AtBr₄Rb (space group C2/c) by r2SCAN+rVV10 → avg. Bader vol. (Rb) 30.1 Å^3, avg. Bader vol. (At) 32.5 Å^3, avg. Bader vol. (Br) 38.7 Å^3
RhSc₈Zn₂ (space group C2/m) by r²SCAN → avg. Bader vol. (Sc) 14.9 Å^3, avg. Bader vol. (Rh) 41.1 Å^3, avg. Bader vol. (Zn) 35.1 Å^3
LiZnSb (space group F-43m) by r²SCAN → avg. Bader vol. (Li) 3.8 Å^3, avg. Bader vol. (Zn) 19.3 Å^3, avg. Bader vol. (Sb) 40.7 Å^3
Ir₅RuV₂ (space group Amm2) by r²SCAN → avg. Bader vol. (V) 8.5 Å^3, avg. Bader vol. (Ru) 13.8 Å^3, avg. Bader vol. (Ir) 15.8 Å^3
Ba₂FeO₅Sc (space group P2₁/m) by r2SCAN+U → avg. Bader vol. (Ba) 23.6 Å^3, avg. Bader vol. (Fe) 10.1 Å^3, avg. Bader vol. (Sc) 8.4 Å^3, avg. Bader vol. (O) 14.8 Å^3
Ta3W2Cr (space group Cmmm) by r²SCAN → avg. Bader vol. (Ta) 15.3 Å^3, avg. Bader vol. (W) 19.1 Å^3, avg. Bader vol. (Cr) 13.5 Å^3
Br₄CuRbTl (space group P2₁) by r2SCAN+U+rVV10 → avg. Bader vol. (Rb) 27.4 Å^3, avg. Bader vol. (Tl) 32.5 Å^3, avg. Bader vol. (Cu) 14.0 Å^3, avg. Bader vol. (Br) 36.4 Å^3
MoB2O6 (space group Ibam) by r²SCAN → avg. Bader vol. (Mo) 10.4 Å^3, avg. Bader vol. (B) 1.2 Å^3, avg. Bader vol. (O) 14.6 Å^3
C6H5Cl2NaO4S (space group P21/c) by r2SCAN+rVV10 → avg. Bader vol. (Na) 8.7 Å^3, avg. Bader vol. (H) 4.8 Å^3, avg. Bader vol. (C) 10.6 Å^3, avg. Bader vol. (O) 18.3 Å^3, avg. Bader vol. (S) 5.0 Å^3, avg. Bader vol. (Cl) 29.9 Å^3
KNO (space group C2/m) by r²SCAN → avg. Bader vol. (K) 19.1 Å^3, avg. Bader vol. (N) 11.6 Å^3, avg. Bader vol. (O) 16.1 Å^3
Ga₂PdTb (space group Cmcm) by r²SCAN → avg. Bader vol. (Tb) 16.9 Å^3, avg. Bader vol. (Pd) 21.2 Å^3, avg. Bader vol. (Ga) 17.7 Å^3
Al₇La₂ (space group P3̄m1) by r²SCAN → avg. Bader vol. (La) 23.4 Å^3, avg. Bader vol. (Al) 20.6 Å^3
H₂O₃V (space group C2/c) by r2SCAN+U+rVV10 → avg. Bader vol. (V) 7.3 Å^3, avg. Bader vol. (O) 13.3 Å^3, avg. Bader vol. (H) 1.4 Å^3
Y2PdAu3Ga4 (space group P-4m2) by r²SCAN → avg. Bader vol. (Y) 16.5 Å^3, avg. Bader vol. (Pd) 20.5 Å^3, avg. Bader vol. (Au) 25.6 Å^3, avg. Bader vol. (Ga) 15.5 Å^3
CaIrRh (space group Imma) by r²SCAN → avg. Bader vol. (Ca) 12.3 Å^3, avg. Bader vol. (Rh) 19.2 Å^3, avg. Bader vol. (Ir) 21.4 Å^3
AsCuHfSi (space group P4/nmm) by r²SCAN → avg. Bader vol. (Hf) 13.5 Å^3, avg. Bader vol. (Cu) 12.0 Å^3, avg. Bader vol. (Si) 17.8 Å^3, avg. Bader vol. (As) 20.1 Å^3